compound & symmetry & case & theory & remark & result \\
\hline
cobalt(III) bromide & C2/m & - & DFT (LDA) & - & isotropic shear modulus μ (Hill approximation) 16.79 GPa; VRH Young's modulus 42.91 GPa; ν$_H$ 0.278 \\
Al$_3$Pt$_2$ & P-3m1 & -2.4% uniaxial strain along [0001] & DFT-r2SCAN & - & min. optical phonon freq. at Γ (imag. as negative) 115.0 1/cm \\
GaY$_3$O$_6$ & Cmc2$_1$ & +0.8% uniaxial strain along [100] & PET-MAD-S 1.6+D3(BJ) (machine-learned potential) & - & E(ε) − E(0) 0.571 meV atom⁻¹; longitudinal stress in uniaxial tension (+) or compression (−) 1.736 GPa \\
Al$_5$TaTi$_4$ & P4/mmm & - & EAM (force field) & doubtful: it relaxed to a cell whose proportions differ from the given one's by over 8% & atomic volume 17.5 Å³ per atom \\
SnTe2 & P-3m1 & - & LDA+SOC & - & computed band gap E$_g$ 0.00 eV \\
HfAgBaNaS$_4$ & I-4 & - & DFT-HSE06 & doubtful & electron band mass 1.03 m₀ \\
HfSSe & - & sheet & DFT-PBEsol & - & ionization potential 5.67 eV \\
CrNa$_3$H$_6$ & C2/m & -1% biaxial strain in the (001) plane & DFT-PBEsol & - & computed band gap E$_g$ 1.78 eV \\
CoW$_5$ & Cmmm & - & DFT-PBEsol & - & atomic volume 14.9 Å³ per atom \\
Zr$_3$Te$_2$ & I4/mmm & - & rev-vdW-DF2 & - & formation energy per atom -0.74 eV per atom \\
Al$_8$Fe$_4$La & I4/mmm & no spin & DFT-r2SCAN & - & mean density of states in a window of roughly ±0.4 eV centred on E$_F$ 0.939 states/eV per atom; relative energy vs. the run started from ferromagnetic order 543.1 meV per Fe atom \\
AgNi$_2$Sc$_3$ & P4/mmm & -1.2% biaxial strain in the (100) plane & PBEsol+DMFT & - & computed band gap E$_g$ 0.00 eV \\
LuGeTeO$_6$ & P312 & - & DFT-r2SCAN & - & mass per unit volume 7.114 g/cm^3; mean NN distance 1.965 Å; length of lattice vector a 5.161 Å; lattice parameter c 4.768 Å; average nearest-neighbor distance at the 6-coordinate Lu site 2.264 Å \\
TlSeS & P2$_1$/c & at 1.5 GPa & HSE12s & - & computed band gap E$_g$ 1.00 eV \\
SnBa$_4$H$_{10}$ & I4/m & - & DFT-r2SCAN & - & hole effective mass (harmonic mean over directions) 0.601 m₀ \\
AgLi$_3$Cl$_4$ & R3m & - & DD-r²SCANH & - & computed band gap E$_g$ 5.99 eV \\